DFT results

DFT (LDA) predicts that Cd₄ZnHgS₄Se₂ (Cm, no. 8) has a formation energy per atom of -0.64 eV per atom.
BLYP predicts that Cu2P (Fm-3m) (remark: doubtful: it includes the strain energy of another functional's geometry) has a formation energy per atom of 0.01 eV per atom.
PET-OMAD-S (machine-learned potential) gives LaScIn (P4/nmm, no. 129) a formation energy per atom of -0.34 eV per atom.
BEEF-vdW gives La₃Pt₃InGaSn (Pm, no. 6) a formation energy per atom of -1.02 eV per atom.
r²SCAN+SOC predicts that Pt₇Cu₄ (P1̄, no. 2) (remark: doubtful: it includes the strain energy of another functional's geometry) has a formation energy per atom of -0.12 eV per atom.
DFT (LDA) gives AgGaTe₂ (I4̄2d, no. 122) (remark: doubtful: it includes the strain energy of another functional's geometry) a formation energy per atom of -0.19 eV per atom. Experimentally, AgGaTe2 (I-42d) has a formation enthalpy of -119.6 kJ/mol (298 K, EMF).
DFT-r2SCAN predicts that MnNb₅Ge₂ (P4̄m2, no. 115) (remark: doubtful: a missing or small moment may come from starting with too little spin, or none) has a formation energy per atom of -0.24 eV per atom.
PET-OMat-S (machine-learned potential) gives SrPd₂ZnAl (I4̄m2, no. 119) a formation energy per atom of -0.63 eV per atom.
PET-OMat-S (machine-learned potential) predicts that Fe₃PtNi₃ (I4mm, no. 107) (remark: doubtful: it relaxed to a cell whose proportions differ from the given one's by over 8%) has a formation energy per atom of -0.04 eV per atom.
DFT-PBEsol predicts that Sc₆Bi₂Se₁₁S (Pm, no. 6) has a formation energy per atom of -1.35 eV per atom.
SevenNet-0 (machine-learned potential) predicts that HfZn3AlGa2 (C2/m) has a formation energy per atom of -0.16 eV per atom.
DFT-PBEsol gives CuAuSn (F4̄3m, no. 216) a formation energy per atom of -0.06 eV per atom.